[transition-state theory on rev-vdW-DF2//r2SCAN+rVV10 (no better than guessing on published processes)] bare Ru(0001) vs. amorphous Si3N4, NH2 and NH densities 4.3 and 4.3 nm⁻², initial uptake of tricarbonyl(2,3-dimethylbutadiene)ruthenium after the inhibitor (dimethylamino)trimethylsilane (100 Pa; a layer with a one-molecule gap in each cell wherever it stays), precursor pressure of 10 Pa (remark: this method missed its lab check on sticking probabilities; first steps on ideal surfaces, not a film's selectivity; one patch of a glass that a learned potential made; the slab has a lower form; this approach missed its lab check on selectivity; uptake on Ru(0001) may be too high): log10 of the uptake rate on Ru(0001) over that on Si3N4 (150 °C) = 17.5, log10 of the uptake rate on Ru(0001) over that on Si3N4 (250 °C) = 15.0, log10 of the uptake rate on Ru(0001) over that on Si3N4 (350 °C) = 13.3